Calculated properties

Ca2Pd3Ge (R-3m), (10-11) top surface, current along [01-1-1], single crystal with fully diffuse surfaces by r²SCAN + a Boltzmann size-effect model (remark: not checked against measurements; its bulk resistivity comes from a calculation that missed its lab check) → resistivity of a 5 nm wide square wire at 295 K 43.8 micro-ohm cm, resistivity of a 10 nm wide square wire at 295 K 28.2 micro-ohm cm, resistivity of a 20 nm wide square wire at 295 K 20.2 micro-ohm cm
TiAl3-type Pd3Ta, (111) single crystal, transport along [1-10], fully diffuse surface scattering (p = 0) by r²SCAN + a Boltzmann size-effect model (remark: not checked against measurements; its bulk resistivity comes from a calculation that missed its lab check) → resistivity of a 5 nm wide square wire at 295 K 40.9 micro-ohm cm, resistivity of a 10 nm wide square wire at 295 K 24.7 micro-ohm cm, resistivity of a 20 nm wide square wire at 295 K 16.5 micro-ohm cm